First-principles data

compound  symmetry  system  functional  volume [Å³/atom]
CaCePd2As2  Pmma  -  PET-OMat-S (machine-learned potential)  21.3
Pb<sub>3</sub>CdSe<sub>2</sub>Te<sub>2</sub>  R-3m  (11-20) biaxial strain, ε = +0.75%  PET-MAD-S 1.6 (machine-learned potential)  30.5
Ni<sub>3</sub>B<sub>2</sub>  Immm  +1% [001] uniaxial strain  r²SCAN  8.4
Sc<sub>4</sub>Pt<sub>2</sub>PdNi  R-3m  under 12 GPa pressure  GGA-PBEsol  15.6
Ni<sub>3</sub>Sn<sub>2</sub>Bi  Cmcm  -  r²SCAN  17.7
Mn4CuAgGa2  Pm  -  PET-OMat-S (machine-learned potential)  13.0
rhombohedral Ge4 S1 Se1 Te2  R3m, no. 160  ordered, space group R3m, 30% unlike pairs  r²SCAN  25.0
Cd3ZnS2Te2  R3m  +1% biaxial strain in the (0001) plane  optB88-vdW  29.9